When amorphous Si34Ge33Te33 is calculated with r2SCAN with HSE06's shift (remark: a learned potential made the glass; this method failed a lab check: Tauc gap, between like materials), the calculated Tauc-plot optical bandgap is 0.655 eV. We ran r2SCAN with HSE06's shift on non-crystalline lanthanum hafnium aluminum zirconium oxide (Hf/(La+Hf+Al+Zr) = 0.3, Al/(La+Hf+Al+Zr) = 0.18, Zr/(La+Hf+Al+Zr) = 0.07) (remark: a learned potential made the glass) and found that its calculated Tauc-plot optical bandgap is 5.48 eV and its n at 633 nm is 2.028. When non-crystalline tantalum hafnium oxide (Hf/(Ta+Hf) = 0.06) is calculated with r2SCAN with HSE06's shift (remark: a learned potential made the glass), the calculated Tauc-plot optical bandgap is 4.67 eV and the n at 633 nm is 2.106. We ran r2SCAN with HSE06's shift on non-crystalline silicon boron phosphorus oxide (B/(Si+B+P) = 0.23, P/(Si+B+P) = 0.19) (remark: a learned potential made the glass) and found that its calculated Tauc-plot optical bandgap is 7.87 eV and its n at 633 nm is 1.465. When amorphous Al58Si28Ca14 oxide is calculated with r2SCAN with HSE06's shift (remark: a learned potential made the glass), the calculated Tauc-plot optical bandgap is 5.92 eV and the n at 633 nm is 1.615. We ran r2SCAN with HSE06's shift on non-crystalline silicon magnesium aluminum oxide (Mg/(Si+Mg+Al) = 0.32, Al/(Si+Mg+Al) = 0.08) (remark: a learned potential made the glass) and found that its calculated Tauc-plot optical bandgap is 6.28 eV and its n at 633 nm is 1.556. We ran r2SCAN with HSE06's shift on non-crystalline hafnium silicon strontium oxide (Si/(Hf+Si+Sr) = 0.25, Sr/(Hf+Si+Sr) = 0.22) (remark: a learned potential made the glass) and found that its calculated Tauc-plot optical bandgap is 5.78 eV and its n at 633 nm is 1.841. When non-crystalline aluminum magnesium silicon oxide (Mg/(Al+Mg+Si) = 0.25, Si/(Al+Mg+Si) = 0.05) is calculated with r2SCAN with HSE06's shift (remark: a learned potential made the glass), the calculated Tauc-plot optical bandgap is 5.26 eV and the n at 633 nm is 1.656. When non-crystalline HfMgON (33.9 at.% Hf, 6.5 at.% Mg, 30.4 at.% O and 29.2 at.% N) is calculated with r2SCAN with HSE06's shift (remark: a learned potential made the glass), the calculated Tauc-plot optical bandgap is 3.28 eV and the n at 633 nm is 2.436. When non-crystalline AlHfSiON (24.5 at.% Al, 11.4 at.% Hf, 6.3 at.% Si, 28.9 at.% O and 28.9 at.% N) is calculated with r2SCAN with HSE06's shift (remark: a learned potential made the glass), the calculated Tauc-plot optical bandgap is 4.08 eV and the n at 633 nm is 2.049. We ran r2SCAN with HSE06's shift on non-crystalline SbSe (atomic ratio Sb:Se = 40:60) (remark: a learned potential made the glass; this method failed a lab check: Tauc gap, between like materials) and found that its calculated Tauc-plot optical bandgap is 1.43 eV. When amorphous Si58Al33Sr9 oxynitride with 50% N is calculated with r2SCAN with HSE06's shift (remark: a learned potential made the glass), the calculated Tauc-plot optical bandgap is 5.08 eV and the n at 633 nm is 1.820. When non-crystalline HfLaON (24.4 at.% Hf, 16.2 at.% La, 32.1 at.% O and 27.3 at.% N) is calculated with r2SCAN with HSE06's shift (remark: a learned potential made the glass), the calculated Tauc-plot optical bandgap is 3.22 eV and the n at 633 nm is 2.382. We ran r2SCAN with HSE06's shift on non-crystalline HfAlON (26.8 at.% Hf, 9.9 at.% Al, 52.5 at.% O and 10.7 at.% N) (remark: a learned potential made the glass) and found that its calculated Tauc-plot optical bandgap is 4.31 eV and its n at 633 nm is 2.140. We ran r2SCAN with HSE06's shift on non-crystalline aluminum silicon barium oxide (Si/(Al+Si+Ba) = 0.35, Ba/(Al+Si+Ba) = 0.24) (remark: a learned potential made the glass) and found that its calculated Tauc-plot optical bandgap is 6.10 eV and its n at 633 nm is 1.617. When amorphous La43Ga37Nb20 oxide is calculated with r2SCAN with HSE06's shift (remark: a learned potential made the glass), the calculated Tauc-plot optical bandgap is 4.76 eV and the n at 633 nm is 2.016.